DFT results

r²SCAN+rVV10 shifted to the HSE06 gap run on ZnFr2Se2 in Ibam, orthorhombic finished: refractive index for 589 nm light polarised parallel to the a-axis = 2.22, refractive index along the b axis at 589 nm = 2.22, nc(589 nm) = 2.32
r²SCAN shifted to the HSE06 gap run on lithium orthothioborate in Pnma, orthorhombic finished: refractive index for 589 nm light polarised parallel to the a-axis = 1.86, refractive index along the b axis at 589 nm = 2.09, nc(589 nm) = 2.05